How well do first-principles methods describe cubic MoC (Fm-3m)?

Lattice constant a
- calculated, PBE: 4.365 Å
- calculated, PBEsol: 4.334 Å
- calculated, r2SCAN: 4.364 Å
- calculated, LDA: 4.316 Å
- expt.: 4.28 Å (face-centred cubic, quenched from Mo-C melt, alongside Mo2C)
- expt.: 4.26 Å (B1)
- expt.: 4.27 Å (α, fcc)
- expt.: 4.273 Å (Fm-3m, 298 K)

Band gap
- calculated, vdW-DF-cx: 0.00 eV
- calculated, HSE06: 0.00 eV
- calculated, GW (G0W0@PBE): 0.00 eV
- calculated, LDA: 0.00 eV
- calculated, PBEsol: 0.00 eV
- calculated, LAK: 0.00 eV
- calculated, r2SCAN: 0.00 eV
- calculated, AM05: 0.00 eV
- calculated, MS-B86bl: 0.00 eV
- calculated, PW91+SOC: 0.00 eV
- calculated, PBE: 0.00 eV
- calculated, optB86b-vdW: 0.00 eV
- calculated, OFR2: 0.00 eV
- calculated, WC: 0.00 eV
- expt.: 0 eV (NaCl type, a metal, no gap)

Density
- calculated, PBE: 8.61 g/cm³
- calculated, r2SCAN: 8.65 g/cm³
- calculated, PBEsol: 8.811 g/cm³
- calculated, LDA: 8.916 g/cm³
- expt.: 9.15 g/cm³ (fcc)